Calculated properties

atomic O coadsorbed with acetylacetonate on Mo(321) (acac preadsorbed at 1.8 per nm²), 1.67 nm² cell, acac: acetylacetonate by RPBE//rev-vdW-DF2 (remark: the same calculation in rev-vdW-DF2 missed its lab check on clean surfaces; the layer has a lower arrangement that the search missed; the clean surface's cell may differ in width) → coverage-induced change in adsorption energy from the clean surface (positive if weaker) -0.12 eV